First-principles data

SnCr₄Se₈ (#216), neutral antisite Sn on the Cr sublattice, 26-atom supercell
functional: DFT-PBEsol
density of states N(E) averaged over approximately EF ± 0.4 eV: 0.290 states/eV per atom
spin polarisation of the electronic states near the Fermi level: 38.22 %
total spin moment per cell: 19.77 Bohr magnetons
largest local magnetic moment (spin contribution): 2.816 Bohr magnetons

Ni₃La₂Ge (#187)
functional: DFT-r2SCAN
V/N: 20.1 Å3/atom

MoIrO6 (P4/mnc)
functional: HISS
density of states N(E) averaged over approximately EF ± 0.4 eV: 0.343 states/eV per atom

SbSI (C2/m)
functional: HSE06+D3(BJ)
calculated maximum bandgap in the neighbourhood of the Fermi energy: 1.972 eV
calculated gap between the highest occupied and lowest unoccupied levels: 1.972 eV
measured: SbSI (phase not stated): optical gap 1.95 eV (single crystal, light polarized perpendicular to spontaneous polarization, optical absorption)

VTi₂O₆ (#136), neutral vanadium monovacancy, 36-atom supercell
functional: DFT-PBEsol
average outward displacement of the defect's nearest neighbors: 0.170 Å
maximum host-atom displacement Δr_max: 0.227 Å

Ir₃Ti₂Ca(110) surface (#123), film 8.6 angstroms in thickness
functional: r²SCAN+SOC
remark: doubtful: it includes the strain energy of another functional's geometry
surface energy per unit area: 1.86 J m-2

Fe₃La₂ (#164)
functional: PET-OMat-S (machine-learned potential)
remark: doubtful: it relaxed to a cell whose proportions differ from the given one's by over 8%
elastic modulus C44: 22.59 GPa
Hill-averaged Poisson ratio: 0.207

RuRhCoAl (P3m1), (11-20) surface, 8.2 Å film
functional: DFT (LDA)
E_vac − EF: 4.67 eV

Ta₅Ti₂(100) surface (#139), film 8.2 angstroms in thickness
functional: EAM (force field)
surface energy per unit area: 2.09 J m-2

MnAl12 (Im-3), Nb substituting for Mn, 1 in 4
functional: DFT-PBEsol
substitutional energy: 0.20 eV

ZrTi3Se8, neutral Se vacancy (next to 2 Ti and 1 Zr) in a sheet, 36-atom cell
functional: DFT-r2SCAN
remark: doubtful: the moment doesn't fit the electron count, so bands are partly filled on this k-mesh
calculated maximum bandgap in the neighbourhood of the Fermi energy: 0.405 eV
calculated gap between the highest occupied and lowest unoccupied levels: 0.000 eV

AlPt₃ (#221)
functional: MEAM (force field)
V/N: 14.5 Å3/atom